{"formula": "Hf3C", "sg": "P6_322", "xc": "rMS-RPBEl", "near-Fermi-level density of states (DOS, window half-width ≈ 0.4 eV) [states/eV per atom]": 0.856}
{"formula": "Ba6Ag5Ga", "sg": "C2/m", "case": "neutral Ba vacancy (14-fold site), 24-atom cell, from the pure elements", "xc": "r2SCAN", "remark": "doubtful: the cell, or its vacuum, may be too small for this result", "formation energy [eV]": 0.90}
{"formula": "HgSb2", "sg": "I41/amd", "case": "(110) surface, 10.3 Å film", "xc": "HSE06", "calculated E_gap [eV]": 0.00}
{"formula": "antifluorite Mg2Ge", "sg": "Fm-3m", "case": "Zr substituting for Mg, 1 in 16", "xc": "HSE03", "remark": "doubtful: the moment doesn't fit the electron count, so bands are partly filled on this k-mesh", "calculated largest energy gap near the Fermi level [eV]": 0.491, "calculated occupied-unoccupied gap [eV]": 0.000, "total magnetic moment per cell [μ_B]": 0.750, "maximum spin magnetic moment on a single atom [μ_B]": 0.335, "expt.": "undoped Mg2Ge (antifluorite, Fm-3m): band gap 0.54 eV (298 K, indirect)"}
{"formula": "V4MoRh5", "sg": "P4/mmm", "case": "Nb substituting for V (site 2 of 2), 25% Nb", "xc": "LDA (VWN)", "near-Fermi-level density of states (DOS, window half-width ≈ 0.4 eV) [states/eV per atom]": 0.985}
{"formula": "Li2IrSi3", "sg": "P6_3/mmc", "case": "(10-10) surface, 8.6 Å slab", "xc": "vdW-DF2", "WF [eV]": 4.09}
{"formula": "CdCuSi2P4", "sg": "I-4", "xc": "r2SCAN+D3(BJ)", "heat of formation [eV atom⁻¹]": -0.19}
{"formula": "Pb2CdSeTe2", "sg": "P3m1", "case": "(11-20) surface, 10.9 Å slab", "xc": "PBEsol", "calculated lowest direct bandgap [eV]": 0.956}